Simulation summary

With r²SCAN, we obtain for Al2AgPr (space group R-3m) a density of 6.05 g/cm³, an energy above competing phases of 16 meV/atom and a states at Fermi level of 0.55 per eV per atom.